Re incorporated on the vanadium sublattice (Re(V)) in CV₂ (P-3m1, #164) (sublattice concentration 1/18) was studied in BEEF-vdW (remark: doubtful: it includes the strain energy of another functional's geometry), where its energy of substitution equals 0.42 eV.

Fe incorporated on the Mo sublattice (Fe(Mo)) (site 1 of 2) in Mo₂SnS₆ (P3m1, #156) (sublattice concentration 1/8) was studied in LDA (remark: doubtful: it includes the strain energy of another functional's geometry), where its energy of substitution equals 2.96 eV.

Within rVV10, S incorporated on the Se sublattice (S(Se)) (3-fold site) in In₂ZrSe₃ (P2₁/m, #11) (sublattice concentration 1/12) is found to have an energy of substitution of -0.56 eV.

Within r2SCAN, Rb substituting for K in CsKZnSn (Amm2) (1 in 8) is found to have an energy of substitution of -0.05 eV.

Within PBEsol, Ga incorporated on the Hg sublattice (Ga(Hg)) (next to 3 S and 1 Te) in Cd₂Hg₂S₃Te (Pm, #6) (sublattice concentration 1/8) (remark: doubtful) is found to have an energy of substitution of -0.19 eV.

F incorporated on the O sublattice (F(O)) in MoOCl₄ (I4, #79) (sublattice concentration 1/4) was studied in rVV10, where its energy of substitution equals -0.28 eV.

Within r2SCAN, Ge incorporated on the Si sublattice (Ge(Si)) in Zr₂Si₂TeSe (P4mm, #99) (sublattice concentration 1/8) is found to have an energy of substitution of 0.08 eV.

Within r2SCAN+SOC, Zr incorporated on the Au sublattice (Zr(Au)) in Pd₂Au (I4/mmm, #139) (sublattice concentration 1/9) (remark: doubtful: it includes the strain energy of another functional's geometry) is found to have an energy of substitution of -3.62 eV.

Cd incorporated on the Ga sublattice (Cd(Ga)) (next to 6 Co and 2 Fe) in FeCo₅Ga₆ (C2/m, #12) (sublattice concentration 1/12) was studied in HSE06, where its energy of substitution equals 1.99 eV.

Pb incorporated on the Sn sublattice (Pb(Sn)) in AgCu₄Sn (F-43m, #216) (sublattice concentration 1/4) was studied in LDA (remark: doubtful: it includes the strain energy of another functional's geometry), where its energy of substitution equals 0.69 eV.

Within PET-OMat-S (machine-learned potential), Mn incorporated on the Ru sublattice (Mn(Ru)) in YRu₂Ga₂B (P4/mmm, #123) (sublattice concentration 1/8) is found to have an energy of substitution of 0.50 eV.

Within HSE06, C incorporated on the Si sublattice (C(Si)) (next to 2 Ge and 2 Sn) in ordered Sn₀.₃₇₅Ge₀.₃₇₅Si₀.₂₅ (Pmm2, #25) (sublattice concentration 1/8) (remark: doubtful: the cell isn't fully relaxed) is found to have an energy of substitution of 2.80 eV.